Computed values

| crystal | symmetry | method | remark | ΔE_f [eV per atom] |
|---|---|---|---|---|
| orthorhombic NbMoSi4 | Cmmm, no. 65 | GGA-PBE | - | -0.47 |
| rhombohedral CSi7 | R3m, no. 160 | GGA-PBE | doubtful: it includes the strain energy of another functional's geometry | 0.22 |
| orthorhombic Ga2AlPSb2 | Imm2, no. 44 | PET-OMat-S (machine-learned potential) | - | -0.21 |
| cubic Nd3Ni6Ga2 | Im-3m, no. 229 | GGA-PBE | - | -0.46 |
| tetragonal La2IrIn8 | P4/mmm, no. 123 | r2SCAN meta-GGA | - | -0.56 |
| tetragonal Ba2ZrSnO6 | P4/mmm, no. 123 | GGA-PBE | - | -2.71 |
| tetragonal Bi2O2S (bismuth oxysulphide) | I4/mmm, no. 139 | GGA-PBE | - | -0.91 |
| hexagonal MoP (molybdenum monophosphide) | P-6m2, no. 187 | BLYP | - | -0.51 |